DFT results

With RPBE//r2SCAN+rVV10, we obtain for the reaction H* + H* → H2(g) (recombinative desorption) at the two atoms of one dimer (Si-H and Si-H) on H-terminated Si(001)-(2×1) under +3.0% biaxial strain (2.51 nm² cell) (remark: r2SCAN+rVV10 missed its lab check on barriers) an activation energy barrier (E<sub>a</sub>) of 2.52 eV and a reverse reaction barrier relative to the adsorbed product state of 0.67 eV.

With HSE06-D3(BJ)//r2SCAN+rVV10, we obtain for the reaction OH* + BuCCH → C6H9* + H2O (BuCCH = 1-hexyne) on methyl-terminated amorphous SiO<sub>2</sub> with residual OH (2.8 Si-CH<sub>3</sub> and 1.4 OH per nm²), a model of SiOCH (1.45 nm² cell) (remark: r2SCAN+rVV10 missed its lab check on barriers; one patch of a glass that a learned potential made; the slab may have a lower form) an E<sub>TS</sub> − E<sub>IS</sub>, with the adsorbed state as initial state (IS) of 2.51 eV and a transition-state energy referenced to the reactants at infinite separation of 1.65 eV.